We ran hybrid DFT (HSE06) on the N_O defect in a-In-Ga-Zn-O with a cation ratio of In:Ga:Zn = 1:3:2 (at an O site originally bonded to Ga at 1.84 Å, Zn at 1.98 Å, Ga at 2.01 Å, Zn at 2.16 Å, Fermi level at the conduction band minimum, against ½N2 and ½O2) (remark: a learned potential made the glass; not checked against measurements, and a related check on crystals missed; a single hole may be bound too weakly; one site in one model) and found that its formation energy (charge 0) is 4.60 eV.
We ran optB88-vdW//rev-vdW-DF2 on (CH$_{3}$)$_{3}$CN* on Cl-precovered Mo(110), 7.1 Cl nm⁻² (1.12 nm² cell) (remark: the same calculation in rev-vdW-DF2 missed its lab check on clean surfaces) and found that its formation energy (against CH4(g), NH3(g) and H2(g)) is 1.88 eV and its change in adsorption energy from the clean surface (positive if weaker) is 1.30 eV.